First-principles data

formula	symmetry	system	functional	remark	result
GaIrLa	P4/nmm	-	r²SCAN	-	formation energy -0.80 eV per atom
F–Si(O)–Si–Br dimer configuration at strain ε = +1%	-	-	GGA-PBE	-	strain and crowding energy 0.90 eV per dimer; ionisation energy 5.91 eV
BrCa2H3	P-3m1	gap: HSE06	the Bethe-Salpeter equation (on r2SCAN's bands, from HSE06's gap)	-	photon energy of the first bright exciton (counted from HSE06's gap) 2.60 eV
GaRuY2	P4/mmm	-	r2SCAN+rVV10	-	net magnetic moment 0.00 μB per atom
double perovskite Ba2ErO6Sb	-	-	HSE06	4f levels left out	computed band gap 5.81 eV
Cu7Ir	Fm-3m	(111) surface	r²SCAN	-	adsorption energy of whole CH4 in r2SCAN -0.12 eV; energy of CH4's fragments side by side in r2SCAN -0.09 eV
AcGeTc	P4/nmm	-	r2SCAN+rVV10	-	density 9.25 g/cm³; energy above competing phases 155 meV/atom; cohesive energy 5.30 eV/atom; states at Fermi level 0.60 per eV per atom
CCuLa	C2/m	-	r2SCAN+rVV10	-	volume 18.6 Å³ per atom